RPBE gives a single V adatom on Fe(100) (remark: functionals disagree on its spin) a ΔEex (exchange with a surface atom) of -0.323 eV.
ωB97M-V/SMD//B3LYP-D4 predicts that the F⁻-assisted reaction SiF₃-OSi(OH)₃ + H2O (aq, Si-O cleavage, SiO₂ cluster model) (3 added explicit waters, c(etchant) = 1 mol/L, along the associative path) (remark: this method missed its lab check) has a reactant-complex free energy at 25 °C, referenced to the free reactants of 4.5 kJ/mol, a ΔG(INT1, adduct) at 25 °C relative to separated reactants of -27.4 kJ/mol, a ΔG‡(TS2) with respect to the separated reactants for Si–O bond formation at 25 °C of 3.6 kJ/mol, a G(INT2, adduct) − G(separated reactants) at 25 °C of -9.6 kJ/mol, a ΔG(separated reactants → H-transfer TS3) at 25 °C of 13.4 kJ/mol and a G(INT3, adduct) − G(separated reactants) at 25 °C of 12.0 kJ/mol.
optB88-vdW//rev-vdW-DF2 gives (CH3)2NNH2 adsorbed on Ru(0001) precovered with 9.8 NH per nm² (1.02 nm² cell) (remark: the same calculation in rev-vdW-DF2 missed its lab check on clean surfaces) a ΔE_ads (negative for stable adsorption) of -0.75 eV.
LAK on r2SCAN geometries predicts that an O atom (bonded to 3 Ga; 3.49 Å from the defect) at interstitial H (charge +1; as a hydroxyl; nearest metals Zn at 2.4 Å, Ga at 2.4 Å, Ga at 2.5 Å, Zn at 2.6 Å and Ga at 2.7 Å) in Ga-Zn-O in the amorphous phase (Ga:Zn at. ratio 2:1) (remark: such values missed their lab check; a learned potential made the glass) has a C_Q(¹⁷O) of 3.24 MHz.